Computed values

DFT (r2SCAN) predicts that C15 Au2Bi has an imaginary part of the interband dielectric function at 3 eV of 30 and an imaginary part of the interband dielectric function at 5 eV of 5.9. DFT (r2SCAN) predicts that SrY2PdO6 (space group P2_1/c) has an E_form of -2.65 eV per atom. DFT (r2SCAN) predicts that ZrPt5P (space group P4/mmm) has a colour parameter L* of 79, a CIELAB a* of 1, a b* (CIELAB color) of -1 and a colour coordinate C* (CIELAB) of 1. r2SCAN+rVV10 gives ScSe2Br2 (space group P-1) a conduction-band effective mass at 9° from the c axis of 1.7 m0, an electron m* at 10° relative to the a axis of 4.3 m0 and an effective electron mass at 8° to the b* axis of 15 m0. DFT (r2SCAN) gives Y2In3Ge3 (space group Pmmm) an elastic stiffness C44 of 29.3 GPa, an elastic stiffness C55 of 24.4 GPa and an elastic stiffness C66 of 28.2 GPa. DFT (r2SCAN) gives Ti2Cu2Au (space group P4/mbm) a R(450 nm) of 51 %, a R(550 nm) of 57 %, a R(633 nm) of 56 % and a R(650 nm) of 56 %. DFT (r2SCAN) gives SrLa3MgAlO8 (space group Amm2) a valence-band separation Ev1 − Ev2 of 0.00 eV. DFT (r2SCAN) gives CsPaWO6 (space group Imma) a shortest W–O bond length of 1.91 Å, a shortest Pa–O bond length of 2.15 Å and a shortest Cs–O bond length of 3.37 Å.